Within HSE, a neutral Nb<sub>V</sub> center in orthorhombic Ta<sub>2</sub>NbVN<sub>4</sub> in Pmm2 (32-atom host supercell, chemical potentials taken from the elemental phases) (remark: doubtful: it includes the strain energy of another functional's geometry) is found to have an E<sub>f</sub> of -0.34 eV. A neutral Hg-on-Rh antisite in RhHg2 in P4/mmm (24-atom cell, Rh-rich) was studied in LDA (remark: doubtful: it includes the strain energy of another functional's geometry), where its E<sub>f</sub> equals 0.41 eV. A neutral V<sub>As</sub> center in hexagonal LiBeAs in P6<sub>3</sub>mc (72-atom host supercell, chemical potentials taken from the elemental phases) was studied in PET-OMat-S (machine-learned potential), where its E<sub>f</sub> equals 3.51 eV. Within MACE-MPA-0 (machine-learned potential), a neutral Sc<sub>i</sub> center in monoclinic Sc<sub>6</sub>GeSe<sub>2</sub>S<sub>3</sub> in C2/m (36-atom host supercell, chemical potentials taken from the elemental phases) is found to have an E<sub>f</sub> of 4.37 eV. A neutral Nb<sub>Mo</sub> center (next to 6 Se) in a sheet of NbMo<sub>4</sub>SSe<sub>9</sub> (30-atom host supercell, chemical potentials taken from the elemental phases) was studied in PET-OMat-S (machine-learned potential), where its E<sub>f</sub> equals -0.41 eV. A neutral V<sub>Ga</sub> center (site 3 of 3) in monoclinic Mg<sub>6</sub>InGa<sub>5</sub> in C2/m (24-atom host supercell, chemical potentials taken from the elemental phases) was studied in r2SCAN+D3(BJ)-ATM, where its E<sub>f</sub> equals 0.87 eV. A neutral Ge vacancy in Si4C3Ge in Pmn21 (32-atom cell, from the pure elements) was studied in PET-OMat-S (machine-learned potential), where its E<sub>f</sub> equals 0.66 eV. A neutral Li<sub>i</sub> center in tetragonal ordered Mg<sub>0.5</sub>Hg<sub>0.5</sub>Te in P-4m2 (32-atom host supercell, chemical potentials taken from the elemental phases) was studied in PET-OMat-S (machine-learned potential), where its E<sub>f</sub> equals -0.91 eV. A neutral Sn<sub>Se</sub> center (next to 2 Hf and 1 Sn) in a sheet of HfSn<sub>2</sub>S<sub>3</sub>Se<sub>3</sub> (27-atom host supercell, chemical potentials taken from the elemental phases) was studied in GGA-PBEsol (remark: doubtful), where its E<sub>f</sub> equals 1.46 eV. A neutral V<sub>As</sub> center in monoclinic Sc<sub>4</sub>SiAsS<sub>2</sub> in P2/m (32-atom host supercell, chemical potentials taken from the elemental phases) was studied in GGA-PBEsol, where its E<sub>f</sub> equals 3.08 eV. Within TPSS, a neutral Pt<sub>Al</sub> center in tetragonal Pt<sub>6</sub>PdAl in P4/mmm (32-atom host supercell, chemical potentials taken from the elemental phases) (remark: doubtful: it includes the strain energy of another functional's geometry) is found to have an E<sub>f</sub> of 2.71 eV. Within PET-OMat-S (machine-learned potential), a neutral Zr<sub>Al</sub> center in trigonal Zr<sub>3</sub>IrRhNiAl<sub>3</sub> in P3 (27-atom host supercell, chemical potentials taken from the elemental phases) is found to have an E<sub>f</sub> of 1.25 eV. Within GGA-PBEsol, a neutral Ti<sub>Al</sub> center (6-fold site) in trigonal Ti<sub>3</sub>Al<sub>3</sub>Si<sub>2</sub>C<sub>4</sub> in P-3m1 (48-atom host supercell, chemical potentials taken from the elemental phases) is found to have an E<sub>f</sub> of -2.67 eV. A neutral V<sub>S</sub> center in rhombohedral ordered GaSe<sub>0.5</sub>S<sub>0.5</sub> in R3m (28-atom host supercell, chemical potentials taken from the elemental phases) was studied in r2SCAN+D3(BJ), where its E<sub>f</sub> equals 3.60 eV. A neutral C<sub>i</sub> center in orthorhombic Sc<sub>2</sub>ZrNiCu<sub>2</sub>Al<sub>3</sub> in Amm2 (36-atom host supercell, chemical potentials taken from the elemental phases) was studied in mBEEF (remark: doubtful: it includes the strain energy of another functional's geometry), where its E<sub>f</sub> equals 0.21 eV. Within r²SCAN, a neutral Li vacancy in LiYPo2 in R-3m (28-atom cell, from the pure elements) (remark: doubtful) is found to have an E<sub>f</sub> of 1.94 eV. A neutral V<sub>As</sub> center (3-fold site) in trigonal Ba<sub>3</sub>Au<sub>2</sub>Zn<sub>2</sub>As<sub>4</sub> in P-3m1 (33-atom host supercell, chemical potentials taken from the elemental phases) was studied in GGA-PBEsol (remark: doubtful), where its E<sub>f</sub> equals 2.65 eV. A neutral Se<sub>i</sub> center in trigonal ZrSn<sub>2</sub>Se<sub>6</sub> in P-3m1 (36-atom host supercell, chemical potentials taken from the elemental phases) was studied in r2SCAN+D3(BJ), where its E<sub>f</sub> equals 1.71 eV. Within vdW-DF-C09, a neutral V<sub>Pd</sub> center (site 1 of 3) in monoclinic Pd<sub>5</sub>Al<sub>6</sub> in C2/m (Al-rich limit, 33-atom supercell) (remark: doubtful: it includes the strain energy of another functional's geometry) is found to have an E<sub>f</sub> of 0.58 eV. Within MACE-MPA-0+D3(BJ) (machine-learned potential), a neutral Zn<sub>Cd</sub> center in monoclinic CdSnZnO<sub>3</sub> in P2<sub>1</sub>/m (24-atom host supercell, chemical potentials taken from the elemental phases) (remark: doubtful: it relaxed to a cell whose proportions differ from the given one's by over 8%) is found to have an E<sub>f</sub> of 0.06 eV. A neutral Au<sub>Ag</sub> center in hexagonal La<sub>3</sub>Au<sub>2</sub>Ag<sub>3</sub> in P-62m (24-atom host supercell, chemical potentials taken from the elemental phases) was studied in r²SCAN, where its E<sub>f</sub> equals -0.95 eV. A neutral V<sub>Sb</sub> center in rhombohedral InSbGeTe<sub>4</sub> in R3m (28-atom host supercell, chemical potentials taken from the elemental phases) was studied in PET-OMat-S (machine-learned potential) (remark: doubtful: it includes the strain energy of another functional's geometry), where its E<sub>f</sub> equals 1.31 eV. Within r²SCAN, a neutral V<sub>Ni</sub> center (site 2 of 5) in tetragonal TaMnNi<sub>14</sub> in P4/mmm (32-atom host supercell, chemical potentials taken from the elemental phases) (remark: doubtful: it includes the strain energy of another functional's geometry) is found to have an E<sub>f</sub> of 1.07 eV. Within LDA, a neutral F vacancy (4-fold site) in K2NaCdF6 in I4/m (30-atom cell, from the pure elements) (remark: doubtful: it includes the strain energy of another functional's geometry) is found to have an E<sub>f</sub> of 0.66 eV.